Computed values

PBEsol predicts that the band of the C-H stretch of CH bonded to two C and Ru (the higher in wavenumber of 2 such; 2 modes per cell) at the reacting site after the step Ru(chd)(CO)3 → Ru(chd)(CO)2* + CO (chd = 1,3-cyclohexadiene) on β-Si₃N₄(0001) surface terminated with 6.0 NH₂ and 6.0 NH per nm² (cell area 1.5 nm²) (remark: the product may have lower forms) has an average bond length for the stretching mode of 1.095 angstrom.